Calculated properties

a 2-atom antimony nucleus on the clean GaAs(110) surface (lowest flat-lying form) was studied in r2SCAN+rVV10, where its minimum Sb-Sb interatomic distance in the cluster equals 2.80 Å, its minimum distance to surface Ga atoms equals 2.59 Å, its cluster net charge from Bader analysis equals 0.12 e, its Σm_Hirshfeld over the cluster atoms (spin only) equals 0.0 Bohr magnetons and its adhesion energy from a single-point free-cluster reference at the supported geometry (positive if bound) equals 2.31 eV. Within optB88-vdW//rev-vdW-DF2, the reaction Ti(CH3)Cl3* → TiCl3* + CH3* on Al-terminated γ-TiAl(110) precovered with 6.6 C2H5 per nm² (1.37 nm² cell) (remark: the same calculation in rev-vdW-DF2 missed its lab check on clean surfaces' barriers; the barrier may be far too high, as the path may not begin at the reactant's lowest pose; the surface itself rearranges; the layer rearranges into a higher form than its reference, and a lower one may exist; may include a further rebuilding of the surface; it binds differently on the clean surface) is found to have a coverage-induced shift of the transition-state energy from its clean-surface value, both relative to the gas phase of 4.25 eV. Ni_3/SiO2(101) (α-cristobalite, 2.4 OSiMe3 nm⁻², 2.4 OH nm⁻²) (lowest form found, unreacted with the surface) was studied in r2SCAN+rVV10 (remark: this method missed its lab check; may include a change of the surface itself; an atom lies within the surface; rests on an intact structure that is metastable against reacting with the surface), where its Eb/n relative to isolated adatoms (positive = attractive) equals 0.81 eV and its E_detach (one atom to an isolated adatom) equals 1.75 eV. The V_Nb–O complex in NbC (#225) (O next to 5 Nb, host C displaced off the lattice sites) was studied in DFT-r2SCAN (remark: rough, from a coarse k-mesh), where its Ω_rel equals -2.6 Å^3.